nickel aluminum boride (Ni₈AlB₂) [C2/m, No. 12] by r²SCAN -> plasma frequency 3.41 eV, rms Fermi velocity 2.74 ×10⁵ m/s, resistivity times mean free path 12.6 ×10⁻¹⁶ Ω m², lowest plasma frequency 3.15 eV, highest plasma frequency 3.80 eV, resistivity times mean free path along best axis 10.7 ×10⁻¹⁶ Ω m²
HfMnAl5 [P4/mmm] by r²SCAN -> plasma frequency 2.65 eV, rms Fermi velocity 3.92 ×10⁵ m/s, resistivity times mean free path 30.5 ×10⁻¹⁶ Ω m², lowest plasma frequency 2.30 eV, highest plasma frequency 3.24 eV, resistivity times mean free path along best axis 20.7 ×10⁻¹⁶ Ω m²
scandium zirconium platinum silicide (ScZrPt₄Si₂) [Amm2, No. 38] by r²SCAN -> plasma frequency 3.24 eV, rms Fermi velocity 4.78 ×10⁵ m/s, resistivity times mean free path 23.9 ×10⁻¹⁶ Ω m², lowest plasma frequency 2.25 eV, highest plasma frequency 3.97 eV, resistivity times mean free path along best axis 18.4 ×10⁻¹⁶ Ω m²
Zr4AgZn [P4/mmm] by r²SCAN -> plasma frequency 3.27 eV, rms Fermi velocity 3.21 ×10⁵ m/s, resistivity times mean free path 16.1 ×10⁻¹⁶ Ω m², lowest plasma frequency 2.79 eV, highest plasma frequency 3.48 eV, resistivity times mean free path along best axis 14.3 ×10⁻¹⁶ Ω m²